Computed values

| Formula | Case | Method | d(C_ads–Ir_surf), shortest [angstrom] | d(I_ads–Ir_surf), shortest [angstrom] | d(C–H) in the adsorbate [angstrom] | d(C–C) in the adsorbate [angstrom] | d(C–I) in the adsorbate [angstrom] |
|---|---|---|---|---|---|---|---|
| CH3CHI adsorbed on CH2CHCH2-precovered Ir(111) with 2.9 CH2CHCH2 per nm² | 1.03 nm² cell | rev-vdW-DF2 | 2.04 | 2.68 | 1.10 | 1.51 | 2.29 |